First-principles data

C22H32NiO4P2S4 (P-1) by r2SCAN+rVV10 -> ratio of bulk to shear moduli (K/G) 1.82, speed of longitudinal sound waves 3.39 km s⁻¹, shear wave velocity 1.91 km s⁻¹, v_m 2.13 km s⁻¹, T_D 294 K, κ_ph,min 0.87 W m⁻¹ K⁻¹
BaGeS3 (P2_1/c, monoclinic) by HSE06 hybrid DFT -> calculated smallest direct band-gap energy E_g,dir 3.04 eV, calculated energy gap including spin-orbit interaction 2.92 eV
NaLiPuCl6 (P-31c, trigonal) by r2SCAN+rVV10 -> minimum Li–Cl interatomic distance 2.56 Å, minimum Pu–Cl interatomic distance 2.60 Å, minimum Na–Cl interatomic distance 2.79 Å
Gd(NO3)(OH)2 (P21) by r2SCAN+rVV10 -> m_dh* 17 m_0, effective valence band density of states (300 K) 1.7e+21 cm^-3, valence-band separation E_v1 − E_v2 within the VBM spin channel 0.00 eV